Computed values

PdCuZn2 in Fm-3m by r2SCAN → net magnetic moment μ 0.0 μ_B/atom
orthorhombic Na2BeI4 in Pnma, no. 62 by r2SCAN → net magnetic moment μ 0.0 μ_B/atom
orthorhombic LiSr2AgSb2 in Pmmn, no. 59 by r2SCAN → net magnetic moment μ 0.0 μ_B/atom
orthorhombic CuScS2 in Pnma, no. 62 by r2SCAN+rVV10 → net magnetic moment μ 0.0 μ_B/atom
orthorhombic Ga3BO6 in Pnma, no. 62 by r2SCAN → net magnetic moment μ 0.0 μ_B/atom
2H-MoTe2 in P63/mmc by r2SCAN+rVV10 → net magnetic moment μ 0.0 μ_B/atom
YSbBr3Cl3 in R3 by HSE06+D3 → net magnetic moment μ 0.0 μ_B/atom
KMgI3 in P63/m by r2SCAN+rVV10 → net magnetic moment μ 0.0 μ_B/atom
Tl3InCl4 in R-3m by r2SCAN+rVV10 → net magnetic moment μ 0.0 μ_B/atom
orthorhombic RbHgScSe3 in Cmcm, no. 63 by r2SCAN+rVV10 → net magnetic moment μ 0.0 μ_B/atom
tetragonal cadmium cyanamide in I-4m2, no. 119 by r2SCAN → net magnetic moment μ 0.0 μ_B/atom
BaMg2Au4Si2 in P4/mmm by PBEsol → net magnetic moment μ 0.0 μ_B/atom